RPBE gives Ti substituting for W at the coincidence interface of tetragonal WSi2(110) with Ti-terminated TiN(111) (one solute atom per 0.71 nm², matched at 4:9 surface cells, rotated by 0.2°, TiN strained by 1.2% and 0.4%) (remark: not checked against measurements; an idealized interface, with no sites tried inside the TiN) a ΔE_seg for the lowest-energy segregation site, bulk WSi2 substitutional reference (negative = attractive) of -0.02 eV.
r2SCAN meta-GGA gives C11b WSi2 with P substituted on Si sites at the (114)[1-10] symmetric tilt grain boundary (substituting on the most compressed Si site, one solute atom per 0.82 nm²) (remark: not checked against measurements) an energy of the segregated solute minus that of the solute on a substitutional site in bulk WSi2 of -0.19 eV.